La2RhCo3As4 (space group P-4m2), point defect Sc_La, with 12.5% scandium by DFT-PBEsol -> DOS near EF (about ±0.4 eV) 0.612 states/eV per atom, spin polarisation near the Fermi level 5.03 %
Co5Se8 (space group I-4m2), neutral O interstitial, 26-atom cell by DFT-PBEsol -> DOS near EF (about ±0.4 eV) 0.625 states/eV per atom
InGaAs2 (space group Amm2) by DFT-PBEsol -> DOS near EF (about ±0.4 eV) 0.348 states/eV per atom
4Hb-TaSe2 (space group P63/mmc) by rVV10 -> DOS near EF (about ±0.4 eV) 0.577 states/eV per atom
WTi2VC4 (space group R-3m), point defect Zr_W, 1-in-4 replacement by r2SCAN+rVV10 -> DOS near EF (about ±0.4 eV) 0.358 states/eV per atom
Ti2RuZn (space group P4/mmm), Al substituting for Zn, 1 in 8 by OFR2 -> DOS near EF (about ±0.4 eV) 0.557 states/eV per atom
MgTiPd (space group P4/nmm), point defect Ta_Ti, 1-in-8 replacement by DFT-PBEsol -> DOS near EF (about ±0.4 eV) 0.564 states/eV per atom
AgCuSnTe3 (space group P21/m) by r2SCAN+D3(BJ)-ATM+SOC -> DOS near EF (about ±0.4 eV) 0.469 states/eV per atom
La2Zn2Al3 (space group P21/m), neutral Al vacancy (9-fold site), 28-atom cell by DFT-PBEsol -> DOS near EF (about ±0.4 eV) 0.637 states/eV per atom
La2Pd2In (space group P4/mbm) by DFT-r2SCAN -> DOS near EF (about ±0.4 eV) 0.623 states/eV per atom
CaZnGe (space group P63/mmc) by vdW-DF3-opt1 -> DOS near EF (about ±0.4 eV) 0.215 states/eV per atom
Sr2Rh4Sn3Bi (space group P-4m2), neutral point defect V_Rh (site 1 of 3), supercell size: 30 atoms by HSEsol -> DOS near EF (about ±0.4 eV) 0.415 states/eV per atom